Q: What does DFT (PBEsol) give for thortveitite (Sc2Si2O7) [C2/m, monoclinic] (biaxially strained by +3% in the (100) plane) (remark: doubtful: two programs disagree under PBEsol)?
A: The strain energy is 15.47 meV/atom.

Task: estimate the DFT (r2SCAN) result for ZrPdSn [F-43m, cubic] (biaxially strained by -1% in the (111) plane).
Answer: strain energy 3.315 meV/atom and average in-plane normal stress (+ tensile, − compressive) -2.506 GPa

Q: What does optB88-vdW give for SrNbNO2 [P4mm] (+4.5% shear strain between [100] and [001])?
A: The strain energy is 6.213 meV/atom and the shear stress τ is 3.168 GPa.

Q: What does DFT (PBEsol) give for Cu2HgSnS4 [I-42m] (-0.75% biaxial strain in the (001) plane)?
A: The strain energy is 0.537 meV/atom and the average in-plane normal stress (+ tensile, − compressive) is -0.545 GPa.

Task: estimate the DFT (PBEsol) result for GaBP2 [P3m1, trigonal] (uniaxially strained by +1% along [1-100]).
Answer: strain energy 0.943 meV/atom and longitudinal stress in uniaxial tension (+) or compression (−) 1.975 GPa

Task: estimate the DFT-LDA result for In4GaP5 [I-4] (-4.5% uniaxial strain along [100]).
Answer: strain energy 11.10 meV/atom and longitudinal stress in uniaxial tension (+) or compression (−) -3.158 GPa

Q: What does DFT (PBEsol) give for CaO2 [C2/c, monoclinic] (uniaxially strained by +2% along [010])?
A: The strain energy is 1.933 meV/atom and the longitudinal stress in uniaxial tension (+) or compression (−) is 2.553 GPa.

Task: estimate the vdW-DF2 result for cubic antiperovskite Ca3SnO (biaxially strained by +0.75% in the (111) plane).
Answer: strain energy 0.961 meV/atom and average in-plane normal stress (+ tensile, − compressive) 0.931 GPa

Task: estimate the PBEsol+U result for scheelite ScVO4 (biaxially strained by -0.75% in the (001) plane).
Answer: strain energy 1.444 meV/atom and average in-plane normal stress (+ tensile, − compressive) -2.695 GPa

Q: What does DFT (PBEsol) give for Ca2SnO4 [Pbam, orthorhombic] (biaxially strained by +3% in the (001) plane)?
A: The strain energy is 17.68 meV/atom and the average in-plane normal stress (+ tensile, − compressive) is 7.018 GPa.

Task: estimate the PET-OMAD-S (machine-learned potential) result for zinc-blende MgTe (uniaxially strained by +2% along [110]).
Answer: strain energy 1.121 meV/atom and longitudinal stress in uniaxial tension (+) or compression (−) 0.554 GPa

Q: What does PET-OMAD-S (machine-learned potential) give for GaAl3As2PSb [Pm] (+0.5% biaxial strain in the (001) plane)?
A: The strain energy is 0.508 meV/atom and the average in-plane normal stress (+ tensile, − compressive) is 0.676 GPa.